1. Nb4GeC3 (space group P63/mmc): r²SCAN absorptive part of the interband relative permittivity at 0.5 eV 72, absorptive part of the interband relative permittivity at 0.75 eV 37, absorptive part of the interband relative permittivity at 1 eV 27, absorptive part of the interband relative permittivity at 1.25 eV 42, absorptive part of the interband relative permittivity at 1.5 eV 46, absorptive part of the interband relative permittivity at 2 eV 26
2. CuNi (space group No. 65): r²SCAN absorptive part of the interband relative permittivity at 0.5 eV 74, absorptive part of the interband relative permittivity at 0.75 eV 50, absorptive part of the interband relative permittivity at 1 eV 33, absorptive part of the interband relative permittivity at 1.25 eV 28, absorptive part of the interband relative permittivity at 1.5 eV 24, absorptive part of the interband relative permittivity at 2 eV 18